First-principles data

According to r2SCAN+rVV10, Tl4SnSe4 (P21/c) has a distance to the convex hull of 0.0 meV atom⁻¹, an E_coh of 3.12 eV per atom, a theoretical density of 7.54 g/cc and a formation energy with SOC of -0.428 eV per atom. When it is measured, the density is 7.56 g/cm³ (monoclinic, calculated from X-ray cell, X-ray density).
According to r²SCAN, the Mg-Ag-Zn compound MgAgZn2 (I-4m2) has a ρ × λ (worst axis) of 11.3 ×10⁻¹⁶ Ω m².
According to r²SCAN, the Tb-Fe-Al compound TbFe2Al10 (Cmcm) (remark: 4f moments left out) has a fractional change in magnetic moment per fractional change in volume of 13.1 and a B of 103 GPa.
According to r²SCAN, Y2ZnSnGe (Pmmn) has an optical dielectric constant (real part, 633 nm) of 1.8 and an imaginary part of the dielectric constant at a wavelength of 633 nm of 19.
According to r²SCAN, the La-Zn-Al compound LaZn2Al6 (P4/mmm) has a Fermi-level DOS projected onto La 5d orbitals (per eV per La atom) of 1.08, a Fermi-level DOS projected onto La 4f orbitals (per eV per La atom) of 0.12, a Fermi-level DOS projected onto Zn 3d orbitals (per eV per Zn atom) of 0.017 and a Fermi-level DOS projected onto Al 3p orbitals (per eV per Al atom) of 0.36.
According to r2SCAN+U, YCoB5O10 (P21/c) has a n(Y 4d) per atom summed over filled states of 1.1, a normalized first moment of the occupied Y 4d projected density of states about the VBM of -3.46 eV, a n(Co 3d) per atom summed over filled states of 7.2, a normalized first moment of the occupied Co 3d projected density of states about the VBM of -2.25 eV, a n(B 2p) per atom summed over filled states of 1.1 and a normalized first moment of the occupied B 2p projected density of states about the VBM of -5.78 eV.
At the r2SCAN+rVV10 level, the calcium zinc antimonide Ca3Zn2Sb4 (C2/m) shows a n(Zn 3d) per atom summed over filled states of 10, a DOS-weighted average of E − EF over occupied Zn 3d states of -7.51 eV, a n(Sb 5s) per atom summed over filled states of 1.8, a DOS-weighted average of E − EF over occupied Sb 5s states of -9.21 eV, a n(Sb 5p) per atom summed over filled states of 4.5 and a DOS-weighted average of E − EF over occupied Sb 5p states of -2.32 eV.
At the r2SCAN+U level, the barium iron tantalum oxide Ba3FeTa2O9 (C2/m) shows a net magnetization of 0.00 μB per atom.
According to r²SCAN, ErHP4O12 (P2_1/c) has an effective hole mass along a direction tilted 4° from the c axis of 30 m₀ and an effective hole mass parallel to b of 48 m₀.
According to r²SCAN, the strontium nickel arsenide SrNi2As2 (I4/mmm) has a lightness in the CIE L*a*b* color space of 71, an a* value of 7, a CIELAB b* (+ yellow, − blue) of 16 and a CIELAB chroma of 18.
At the HSE level, barium hexafluoridorhodate(IV) (BaRhF6) (Fm-3m) shows a computed direct gap Eg^dir of 2.38 eV.
At the r2SCAN+U level, manganese orthoarsenate (Mn3(AsO4)2) (P2_1/c) shows a 300 K effective density of valence-band states NV of 3.3e+20 cm^-3, a splitting between the top valence band and the next same-spin band of 0.00 eV and an absolute energy difference between the majority- and minority-spin VBMs of 0.40 eV.
According to r²SCAN, the lanthanum zinc germanide LaZn2Ge2 (I4/mmm) has a modulus of rigidity of 27.0 GPa, a Young's modulus of 72.7 GPa, a Poisson's ratio of 0.35, a theoretical density of 6.94 g/cc, a B of 78.7 GPa and an elastic anisotropy index Aᵁ of 1.6.
According to r2SCAN+U, lithium nickel orthosilicate (Li2NiSiO4) (Pc) has a first-neighbor distance r(Si–O) of 1.63 Å, a first-neighbor distance r(Li–O) of 1.90 Å and a first-neighbor distance r(Ni–O) of 1.95 Å.
According to r²SCAN, the Hf-Ta-Mo compound HfTaMo14 (Cmmm) has a zz component of the Hf electric-field-gradient tensor in its principal axis system of -1.64 ×10²¹ V/m², an asymmetry parameter of the electric field gradient at Hf of 0.72, an absolute value of eQV_zz/h at the hafnium nucleus of 134 MHz, a highest zero-field quadrupole resonance frequency of the Hf nuclei of 27.1 MHz, a zz component of the Ta electric-field-gradient tensor in its principal axis system of -2.36 ×10²¹ V/m² and an asymmetry parameter of the electric field gradient at Ta of 0.06.
At the r²SCAN level, the Ta-Ni-Pt compound Ta2NiPt (P4mm) shows a first-neighbor distance r(Ta–Ni) of 2.59 Å and a first-neighbor distance r(Ta–Pt) of 2.69 Å.
At the r²SCAN level, Nb5S2 (C2/c) shows a V/N of 16.4 Å^3/atom.
According to r2SCAN+U, CaNiFeO(PO4)2 (Pnma) has an effective hole mass parallel to b of 5.2 m₀, a hole effective mass along the c axis of 10 m₀ and a m*h,a of 12 m₀.
According to r²SCAN, the strontium zirconium niobium oxide Sr3Zr2Nb2O12 (R-3m) has a compression modulus of 180 GPa.
At the r²SCAN level, FeNiRh4 (Pmmm) shows a mean Bader basin volume V_Bader of Fe of 10.2 Å^3, a mean Bader basin volume V_Bader of Ni of 10.5 Å^3 and a mean Bader basin volume V_Bader of Rh of 14.5 Å^3.
At the r²SCAN level, the francium radium niobium oxide Fr2RaNb2O7 (C2/m) shows a single-crystal elastic constant C46 of -1.0 GPa.
At the r²SCAN level, Ce3Nd4SmN8 (R-3m) shows a V/N of 16.6 Å^3/atom.
At the r2SCAN+rVV10 level, the Cs-K-Pt-Bi compound CsKPtBi2 (Pmma) shows an electron effective mass along [010] of 0.11 m₀, an electron effective mass along [001] of 1.1 m₀ and a me*[100] of 1.1 m₀.
At the r²SCAN level, the Sr-La-Mg-Ir compound SrLa2MgIr (P4/mmm) shows an interstitial electron count per f.u. of 0.06.